Ir5Cr (Amm2), v_Ir^{0} defect (site 2 of 5), supercell of 36 atoms
functional: rSCAN
density of states within about 0.4 eV of the Fermi energy: 0.915 states/eV per atom

Rh6SrAs4 (P-6m2), Ge_As defect (9-fold site), on 1 of 12 sublattice sites
functional: HSE
density of states within about 0.4 eV of the Fermi energy: 0.349 states/eV per atom

PtCuCaGe2 (I-4m2), v_Ge^{0} defect, supercell of 25 atoms
functional: GGA-PBEsol
density of states within about 0.4 eV of the Fermi energy: 0.416 states/eV per atom

GaRh9W2 (P4/mmm), Si_Ga defect, on 1 of 4 sublattice sites
functional: GGA-PBEsol
density of states within about 0.4 eV of the Fermi energy: 0.657 states/eV per atom

Pd7NiPtFeMn2 (Cm)
functional: r²SCAN+rVV10
density of states within about 0.4 eV of the Fermi energy: 0.613 states/eV per atom
spin polarization near the Fermi level: -34.31 %
highest spin moment of any atom: 4.169 μB

B2 AlCo (Pm-3m), Ni_Al defect, on 1 of 16 sublattice sites
functional: r²SCAN
density of states within about 0.4 eV of the Fermi energy: 0.439 states/eV per atom

Y4MgTe5 (I4/m), B_i^{0} defect, supercell of 30 atoms
functional: GGA-PBEsol
density of states within about 0.4 eV of the Fermi energy: 0.437 states/eV per atom

ZnCuIrY3Mg3 (P3), v_Y^{0} defect, supercell of 27 atoms
functional: r²SCAN
density of states within about 0.4 eV of the Fermi energy: 0.705 states/eV per atom

LaZnIn (P31m)
functional: GGA-PBEsol
density of states within about 0.4 eV of the Fermi energy: 0.689 states/eV per atom

Sc4STe5 (P-1)
functional: OFR2
density of states within about 0.4 eV of the Fermi energy: 0.226 states/eV per atom

Ta2Ti3WRu6 (Immm)
functional: GGA-PBEsol
density of states within about 0.4 eV of the Fermi energy: 0.709 states/eV per atom
ΔH_mix relative to Ta5WRu6 (Immm) and Ti5WRu6 (Immm): 38.72 meV atom⁻¹

InScCS (P2/m)
functional: BEEF-vdW
density of states within about 0.4 eV of the Fermi energy: 0.192 states/eV per atom